Computed values

Compound  Space group  Case  Functional  Remark  Result
Cu2GeS3  Imm2, no. 44  copper-site molybdenum, 1 in 10  hybrid DFT (HSE06)  -  density of states within about 0.4 eV of the Fermi level 0.095 states/eV per atom
NaPb2O6I  P21/c, no. 14  oxygen-site nitrogen (site 3 of 3), 1 in 24  DFT (r2SCAN)  doubtful  calculated widest gap near the Fermi level 1.842 eV